{"compound": "HCOOH* dissociation to CHOH* and O* on the Rh(111) surface with 1.9 preadsorbed EtCp ligands per nm²", "system": "1.57 nm² cell", "method": "RPBE//rev-vdW-DF2", "remark": "the reactant is unbound in this method, so this means little", "activation barrier relative to the adsorbed reactant [eV]": 0.73}
{"compound": "the reaction Al(C2H5)2(EtCp)* → Al(C2H5)2* + (EtCp)* on Al/Ru-terminated RuAl(110)", "method": "RPBE//rev-vdW-DF2", "remark": "an adsorbate's ring lies on the surface, and has nearly left its metal", "activation barrier relative to the adsorbed reactant [eV]": 0.04}
{"compound": "dissociation of adsorbed CH3CH2I into adsorbed CH3CHI and H on PF3-precovered Mo(110) (3.6 PF3 per nm²)", "system": "1.12 nm² cell", "method": "optB88-vdW//rev-vdW-DF2", "remark": "the same calculation in rev-vdW-DF2 missed its lab check on clean surfaces' barriers; the path may rise further; only an estimate, as no saddle converged; further bonds break past the saddle; the top lies below the separated reactants or products", "activation barrier relative to the adsorbed reactant [eV]": 0.73, "Ea,rev (from separately adsorbed products) [eV]": -1.05}
{"compound": "the reaction Ru(tmm)(CO)3* → Ru(tmm)(CO)2* + CO* on Ru(10-15) precovered with 8.9 CO per nm²", "system": "1.69 nm² cell, tmm: trimethylenemethane", "method": "r2SCAN+rVV10//rev-vdW-DF2", "remark": "the same calculation in rev-vdW-DF2 missed its lab check on clean surfaces' barriers; an adsorbed state may be short-lived", "activation barrier relative to the adsorbed reactant [eV]": 0.12}